Q: What does r2SCAN+rVV10 give for ZrCl4 adsorbate on a clean amorphous Al2O3 substrate (adsorbed as the whole molecule, 0.90 per square nanometre) (remark: one small patch, and a learned potential made the glass; at best metastable, as a reacted form is lower in r2SCAN+rVV10)?
A: The shortest bond from adsorbate Cl to surface Al is 2.25 Å, the shortest bond from adsorbate Zr to surface O is 2.15 Å and the largest change in Zr-Cl bond length on adsorption is 0.279 Å.

Task: estimate the rev-vdW-DF2 result for Al(CH3)2Cl2 adsorbed on Al/Cu-terminated η2-CuAl(001) (axes b < c < a) (remark: some starts fell apart, so it may be short-lived).
Answer: shortest bond from adsorbate Cl to surface Al 2.38 Å, Al-C bond length within the adsorbate 1.95 Å and Al-Cl bond length within the adsorbate 2.33 Å